We ran PET-MAD on the Al1 Au1 Ti1 (0001) surface (space group P63/mmc, #194) and found that its MLIP molecular adsorption energy of H2 (MLIP-relaxed structures) is -0.35 eV.